Computed values

PBEsol predicts that Sc4Ga5Al [P4/m] has a density of states within about 0.4 eV of the Fermi level of 0.485 states/eV per atom. r²SCAN+rVV10 predicts that the V_{Co}^{0} defect in tetragonal TiCoAl [I4mm, tetragonal] (supercell of 27 atoms) has a density of states within about 0.4 eV of the Fermi level of 0.877 states/eV per atom. PBEsol predicts that trigonal CoAgAl3 [P3m1, trigonal] has a density of states within about 0.4 eV of the Fermi level of 0.311 states/eV per atom. WC predicts that orthorhombic Ta6Mo5Co [Immm, orthorhombic] has a density of states within about 0.4 eV of the Fermi level of 0.648 states/eV per atom.